niobium(IV) sulfide (NbS<sub>2</sub>) (I4<sub>1</sub>/amd), (001) face, 11.9 Å film / DFT-PBEsol / mean NN distance: 2.391 Å / height difference between the highest and lowest nuclei in the film: 9.924 Å / minimum nearest-neighbour distance: 2.314 Å
LaSiGeTaO<sub>8</sub>(100) surface (I-4m2), 6.9 Å film / DFT-r2SCAN / mean NN distance: 1.774 Å / height difference between the highest and lowest nuclei in the film: 5.938 Å / minimum nearest-neighbour distance: 1.656 Å
galena (lead sulphide) (Fm-3m), (110) face, 4.3 Å film / DFT-PBE / mean NN distance: 2.727 Å / height difference between the highest and lowest nuclei in the film: 2.025 Å / minimum nearest-neighbour distance: 2.727 Å
scandium(III) nitride (ScN), (001)-oriented film, about 14 Å thick, with Al for the outermost Sc / DFT-PBE / mean NN distance: 2.128 Å / out-of-plane distance between the outermost atoms: 11.08 Å / minimum distance d<sub>min</sub> from a substitution site to any atom in the rest of the slab: 1.995 Å
zirconium monosulfide (ZrS) (P6<sub>3</sub>/mmc), (10-10) face, 11.6 Å film / DFT-r2SCAN / mean NN distance: 2.578 Å / height difference between the highest and lowest nuclei in the film: 10.89 Å / minimum nearest-neighbour distance: 2.496 Å
AlScO<sub>3</sub> (P3m1), free-standing 2D crystal, 3 layers / PBE+D3(BJ) / mean NN distance: 1.861 Å / out-of-plane distance between the outermost atoms: 18.10 Å / average layer-to-layer distance: 6.851 Å
Ti<sub>4</sub>VN<sub>5</sub>(001) surface (Immm), 22.2 Å film / DFT-r2SCAN / mean NN distance: 2.071 Å / height difference between the highest and lowest nuclei in the film: 20.71 Å / minimum nearest-neighbour distance: 1.961 Å
Cu<sub>3</sub>Al<sub>4</sub>(100) surface (C2/m), 13.0 Å film / DFT-PBE / mean NN distance: 2.588 Å / height difference between the highest and lowest nuclei in the film: 12.41 Å / minimum nearest-neighbour distance: 2.526 Å
Ru<sub>3</sub>Ni(110) surface (Cmc2<sub>1</sub>), 13.5 Å film / DFT-PBE / mean NN distance: 2.562 Å / height difference between the highest and lowest nuclei in the film: 12.15 Å / minimum nearest-neighbour distance: 2.466 Å
rutile hafnium dioxide(100) surface (P4<sub>2</sub>/mnm), 9.7 Å film / DFT-PBE / mean NN distance: 2.008 Å / height difference between the highest and lowest nuclei in the film: 9.267 Å / minimum nearest-neighbour distance: 1.982 Å
Nb<sub>2</sub>CN(10-10) surface (R-3m), 5.4 Å film / DFT (LDA) / mean NN distance: 2.012 Å / height difference between the highest and lowest nuclei in the film: 4.319 Å / minimum nearest-neighbour distance: 1.949 Å
Co<sub>2</sub>NiSi<sub>6</sub>(100) surface (I4/mmm), 7.5 Å film / DFT-PBEsol / mean NN distance: 2.294 Å / height difference between the highest and lowest nuclei in the film: 5.899 Å / minimum nearest-neighbour distance: 2.250 Å
iron monoboride (FeB) (Pnma), (001) face, 7.9 Å film / DFT-PBEsol / mean NN distance: 1.905 Å / height difference between the highest and lowest nuclei in the film: 6.920 Å / minimum nearest-neighbour distance: 1.680 Å
YAl2N3 (P-3m1), (10-10) surface, 10.8 Å film / DFT-PBE / mean NN distance: 1.963 Å / height difference between the highest and lowest nuclei in the film: 9.398 Å / minimum nearest-neighbour distance: 1.817 Å
NiCuAl(100) surface (Imm2), 9.7 Å film / DFT-PBE / mean NN distance: 2.474 Å / height difference between the highest and lowest nuclei in the film: 8.259 Å / minimum nearest-neighbour distance: 2.419 Å
PtNiSi<sub>2</sub>(110) surface (P4mm), 9.2 Å film / DFT (LDA) / mean NN distance: 2.330 Å / height difference between the highest and lowest nuclei in the film: 7.067 Å / minimum nearest-neighbour distance: 2.260 Å